{"compound": "Sr2Mg2Rh", "space_group": "P21/m", "method": "DFT (r2SCAN)", "volume [Å³ per atom]": 31.6}
{"compound": "NaCa2As3", "space_group": "#63", "method": "r²SCAN+rVV10", "density [g/cm³]": 3.55, "energy above competing phases [meV/atom]": 124, "cohesive energy [eV/atom]": 3.36, "states at Fermi level [per eV per atom]": 0.37}
{"compound": "Ta3GaB4", "space_group": "#187", "method": "DFT (PBEsol)", "resistivity at 300 K of a square wire 8 nm wide [μΩ cm]": 16.2}
{"compound": "YSeI", "space_group": "#59", "method": "r²SCAN+rVV10", "net magnetic moment [μB per atom]": 0.00}
{"compound": "SmNb17O44", "space_group": "#82", "method": "DFT (r2SCAN)", "volume [Å³ per atom]": 13.8}
{"compound": "BaCu", "space_group": "P63/mmc", "method": "PBEsol with the coupling to phonons", "Sommerfeld coefficient γ [mJ/(mol K²)]": 2.81}
{"compound": "Li6TlTe", "space_group": "R-3m", "method": "DFT (r2SCAN)", "volume [Å³ per atom]": 19.5}
{"compound": "TlCoO2", "space_group": "R-3m", "method": "HSE06 with spin-orbit coupling", "band gap by HSE06 with spin-orbit coupling [eV]": 0.12, "inversion energy by HSE06 (negative if inverted) [eV]": 0.35}